Computed values

## clean (110) face of SnO₂ in the tetragonal rutile structure, etch step Cl2(g) → Cl (on 1 O) + Cl (on 1 Sn) (Cl2 breaking its Cl-Cl bond), 1.29 nm² cell
transition-state theory on r²SCAN+rVV10 results
remark: not checked against measurements; sensitive to the slab's thickness
log₁₀ of the surface reaction rate constant k (s⁻¹) from the adsorbed state at 25 °C: 10.4
log₁₀ of the surface reaction rate constant k (s⁻¹) from the adsorbed state at 250 °C: 11.2
log₁₀ of the surface reaction rate constant k (s⁻¹) from the adsorbed state at 600 °C: 11.6

## amorphous HfAl2O5, reaction Al-O + H2O → Al-OH + H-O of one molecule with one Al-O bond, at one 1.77 Å bond picked as typical, with the attacked Al bonded to 4 O, and the leaving O to 2 Al and 1 Hf at angles of 113° and 142° to the bond
r²SCAN on r²SCAN+rVV10 geometries results
remark: barely checked against measurements; a learned potential made the glass; other bonds change too; probably about 0.2 eV too low, to judge by coupled cluster on molecules; the search is unsure in glasses with a metal; includes the molecule's move from another atom, where it may react more easily; the attacked bond doesn't fully break; a higher saddle may lie on the way
energy barrier relative to the most stable pre-reaction complex at the bond: 0.87 eV

## anatase titanium dioxide (#141), Va_O-mediated C_O diffusion, path: the lowest for long-range travel along one line, charge 0
HSE06 hybrid DFT results
remark: a rival form or path lies close; not checked against measurements
pressure derivative of the migration barrier, dE_m/dP: 2.1 Å³
∂Em/∂ε_biax in the (001) plane, tensile strain positive: -48 meV/%
lowest (signed) strain coefficient of the migration energy among orientations, under uniaxial tension along [100]: -71 meV/%
largest (most positive) strain coefficient of the migration energy among orientations, under uniaxial tension along [100]: 33 meV/%

## bare (110) face of molybdenum, MoOCl4 adsorbed on a full inhibitor layer of trimethoxy(propyl)silane (bound by Si(nPr)(OMe)3 → SiC5H13O2* + CH2O* + ½ H2; 2.0 per nm²), 1.54 nm² cell
rev-vdW-DF2//r²SCAN+rVV10 results
remark: not checked against measurements
adsorption energy for molecular (undissociated) adsorption, negative if favorable: -3.48 eV

## a-Ta₂O₅ (4.7 OH/nm²), reaction O-H* + Ru(EtCp)(dmpd) → O-Ru(EtCp)* + Hdmpd (Ru(EtCp)(dmpd) = (2,4-dimethylpentadienyl)(ethylcyclopentadienyl)ruthenium), 1.27 nm² cell
r²SCAN+rVV10 results
remark: one patch of a glass that a learned potential made; the slab has a lower form
final-state (FS) bond length of the new Ru–O bond: 2.08 Å

## gaseous MoMeF2, name: difluoro(methyl)molybdenum
ωB97M-V//ωB97X-D3(BJ) results
cation energy change on optimisation from the neutral molecule's geometry: -0.39 eV
energy change of the anion on relaxation from the neutral geometry: -0.28 eV

## clean α-Al₂O₃(0001), reaction Al(SCH3)* + CH3SH(g) → Al(SCH3)2* + H* (on O) at a top Al atom (originally bonded to 3 O), 1.37 nm² cell
RPBE//r²SCAN+rVV10 results
remark: not checked against measurements
reaction energy of ligand uptake: -1.32 eV

## Si(001)-(2×1):H surface (termination intact outside the sites involved), gain peak (mostly the Ge-H stretch of GeH bonded to Ge and two Si) in the infrared difference spectrum (after less before, reacting groups only, field normal to the surface, 20 cm-1 line width) of the step SnH4(g) → SnH3* + H* (at the two atoms of one dimer (bare Ge and bare Ge)), 2.4 nm² cell
r²SCAN+rVV10 results
remark: the product may have lower forms
harmonic vibrational wavenumber ν̃: 2068 cm⁻¹

## exchange reaction Ni(CH₂CHCH₂)₂(g) + AlH₃(g) → NiH(CH₂CHCH₂)(g) + AlH₂(CH₂CHCH₂)(g)
transition-state theory with Eckart tunneling on ωB97M-V//ωB97X-D3(BJ) results
remark: not checked against measurements; in ωB97M-V at 300 °C it's limited by the products' separation, so only an upper bound; overstated, as the saddle lies below the reactants; the pair may be trapped as a complex
log10 per-collision reaction probability (HPL, 100 °C): -12.8
log10 per-collision reaction probability (HPL, 200 °C): -9.6
log10 per-collision reaction probability (HPL, 300 °C): -7.5
log10 per-collision reaction probability (HPL, 400 °C): -6.0

## amorphous In-Ga-Zn-O (In:Ga:Zn = 4:2:3), In atom (bonded to 6 O; 2.77 Å from the defect) at interstitial H (charge +1; as a hydroxyl; nearest metals In at 2.7 Å, Ga at 2.7 Å, In at 2.8 Å, In at 2.8 Å and Ga at 3.2 Å)
LAK on r²SCAN geometries results
remark: such values missed their lab check, which had only other elements; a learned potential made the glass
C_Q (e²qQ/h) of ¹¹⁵In: -204 MHz

## threefold-coordinated As atom (two Ga neighbors, one Al neighbor, one dangling bond) near the Al₂O₃/As-terminated GaAs(001) interface, 1.0 Å into the GaAs from interface 2, the lower As-terminated (001) face of GaAs against Al2O3, total charge 0, reaction: As-H → bare As + H in a nearby bond
HISS results
remark: one path at one site in one model; the bonds that change differ from those named; the products have a lower arrangement; not checked against measurements
Ea,rev: 0.63 eV
ΔE = E_final − E_initial: 1.18 eV

## HfO₂ (Pca2₁) doped with Ce at 6.25% of the cation sublattice, (111) film at 0% biaxial strain, one quasi-random Hf30Ce2O64 cell, uniform polarization reversal with the polar and spacer layers swapping roles
r²SCAN+rVV10 results
remark: this method missed its lab check; another path to the same state is lower; real films switch at far lower fields
ideal coercive field from the steepest point of the switching energy profile, forward: 15.4 MV/cm
theoretical intrinsic coercivity from the steepest slope of the polarization-reversal path, backward: 15.4 MV/cm

## reaction Ni(EtCp)2* → Ni(EtCp)* + (EtCp)* on Al/Ni-terminated NiAl(110)
harmonic transition-state theory on rev-vdW-DF2 results
remark: this method missed its lab check on barriers; the saddle is mainly another motion than the bond's breaking
decadic logarithm of the forward rate coefficient in s⁻¹ at 200 °C: 5.7
decadic logarithm of the forward rate coefficient in s⁻¹ at 300 °C: 6.9
decadic logarithm of the forward rate coefficient in s⁻¹ at 400 °C: 7.8
log10 kb (s⁻¹ per site, unit coverages) at 300 °C: -7.5
log10 γ at 300 °C, γ = reaction probability per gas-surface collision: -3.4

## gadolinium and germanium co-doped monoclinic Hf₀.₅Zr₀.₅O₂ (P21/c) on 12.5% and 6.25% of cation sites respectively, with 3.12% of O sites vacant for charge compensation, stress-free, one quasi-random Hf13Zr13Gd4Ge2O62 cell
DFT-LDA results
remark: not checked against measurements
shortest axis of the pseudocubic unit cell: 5.122 Å
intermediate edge length of the pseudocubic cell: 5.168 Å
largest pseudocubic lattice parameter: 5.225 Å

## rearranged form of bare monoclinic HfO2(001), after adsorbing 11.4 HF per nm², removal of one surface atom as HfF4(g), 1.05 nm² cell
HSE06//r²SCAN+rVV10 results
remark: not checked against measurements; a rebuilt layer, which a real surface needn't reach; an upper bound
ΔE_rem (minimum over sites found, any ligands supplied by the surface): 3.18 eV

## the reaction Ta(CH3)* + H* → Ta* + CH4* on Al-terminated Al3Ta(110)
harmonic transition-state theory on rev-vdW-DF2 results
remark: this method missed its lab check on barriers; the saddle is only one stage's, and another may be higher; a lower minimum lies just before the saddle; DFT didn't follow the whole path
log10 k_fwd (s⁻¹ per site, unit coverages) at 200 °C: 7.7
log10 k_fwd (s⁻¹ per site, unit coverages) at 300 °C: 8.7
log10 k_fwd (s⁻¹ per site, unit coverages) at 400 °C: 9.3